According to r²SCAN, an In atom (neighbours O at 2.00, 2.01, 2.03 and 2.09 Å; nearest metal Zn at 3.04 Å; 1.96 Å from the defect) at an O vacancy (charge +2; the missing O was bonded to 2 In and 1 Zn; nearest metals In at 2.0 Å, In at 2.1 Å, Zn at 2.8 Å, Zn at 3.5 Å and Ga at 3.6 Å) in a-InGaZnO4 (remark: not checked against measurements; a learned potential made the glass; includes a lasting rearrangement of the glass; without the cell's charged background, about 0.2 eV higher per unit of positive charge; with the core hole its sign may differ) has an initial-state In 1s core-level binding energy shift relative to the In average in the defect-free film of 0.41 eV and an initial-state In 1s core-level shift (CLS) from the same atom's binding energy in the pristine structure of 0.84 eV.